First-principles data

## Co2Pt (110) (space group No. 139), 3.7 Å film
PBEsol results
mean distance to the nearest neighbour: 2.353 Å
distance between the film's outermost nuclei: 1.934 Å
shortest distance between two atoms: 2.269 Å

## ZrTaSi (space group No. 129)
PBEsol results
volume: 17.8 Å³/atom

## 4Hc-TaSe2 (space group No. 186), substitutional Si on the Se site (site 2 of 4), 12.5% Si
r2SCAN+rVV10 results
density of states within about 0.4 eV of the Fermi level: 0.581 states/eV per atom

## NbMoN (space group P3m1), neutral Nb interstitial, 27-atom cell, from the pure elements
r2SCAN results
remark: doubtful: two programs disagree under PBEsol
formation energy: 4.50 eV

## Mg4ZnGa, (110) film, about 12 Å thick, with Al for the outermost Ga
r2SCAN-L results
work function: 3.83 eV

## In3Au2SbP4 (space group No. 8)
TM results
remark: doubtful: it includes the strain energy of another functional's geometry
formation energy: 0.10 eV/atom

## Sn2WMo2S10 (space group No. 8), freestanding sheet, 2 layers
r2SCAN+D3(BJ) results
ionization energy: 5.91 eV

## NaMoO2 (space group No. 2)
PBEsol results
lattice constant a: 5.753 Å
lattice constant b: 5.815 Å
lattice constant c: 6.615 Å

## Cd2ZnS2Te (100) (space group No. 44), 6.2 Å film
HSE06 results
remark: doubtful: the cells may differ in a second way, such as a distortion that only some of them made, so their differences needn't come from the stated change
theoretical band gap: 2.34 eV

## InGa4NAs4 (space group Cm)
r2SCAN results
shortest distance between two atoms: 1.975 Å

## Fe8Al (space group No. 139), neutral interstitial O atom, 27-atom cell
HSE06 results
density of states within about 0.4 eV of the Fermi level: 0.378 states/eV per atom
spin polarisation near the Fermi level: -49.88 %
net spin moment of the cell: 66.87 μB
largest spin moment on one atom: 3.068 μB

## Pb6Te3SeBr4 (space group P1)
evGW@r2SCAN results
theoretical band gap: 1.68 eV

## YbGa2Al2 (space group I4/mmm), neutral Al-on-Yb antisite, 25-atom cell, from the pure elements
PBEsol results
formation energy: 2.84 eV

## La5CS4, (110) film, about 13 Å thick ({210} on the underlying cubic axes), with Gd for the outermost La
PBEsol results
work function: 2.75 eV

## HHgOF (space group No. 31)
SCAN results
remark: doubtful
hole mass (harmonic mean over directions): 1.423 m_e

## SrMgAu (space group Pnma), (001) surface, 17.8 Å film
HSE06 results
density of states within about 0.2 eV of the Fermi level: 0.392 states/eV per atom

## KIBr2 (space group R-3m), (11-20) surface, 7.9 Å film
r2SCAN results
electron affinity: 3.84 eV

## Ba2OHI (100) (space group No. 12), 6.1 Å film
PBEsol results
ionization energy: 4.98 eV

## Hf2GaN (11-20) (space group No. 160), 9.5 Å film
r2SCAN+D3(BJ)-ATM results
remark: doubtful: it includes the strain energy of another functional's geometry
surface energy: 2.20 J/m2

## Nb3Co2RuSi3 (space group No. 38)
MACE-MPA-0 (machine-learned potential) results
volume: 13.9 Å³/atom

## CrPt (space group No. 123)
r2SCAN-L results
density of states within about 0.4 eV of the Fermi level: 1.028 states/eV per atom
spin polarisation near the Fermi level: 30.90 %
largest spin moment on one atom: 0.987 μB
measured: CrPt (CuAuI type, P4/mmm): ordered moment 2.24 μB (for Cr, 300 K, atomically ordered)

## RaSb2O6 (space group No. 12)
r2SCAN results
volume: 16.4 Å³/atom

## Sn2Mo2S7Te (space group No. 8), substitutional Ta on the Mo site, 1 in 6
HSE06 results
density of states within about 0.4 eV of the Fermi level: 0.199 states/eV per atom

## CdZn5S2Se4 (space group P3m1), P substituting for Se (site 1 of 4), 1 in 12
HSE06 results
theoretical widest gap near the Fermi level: 2.166 eV
theoretical gap between filled and empty levels: 0.000 eV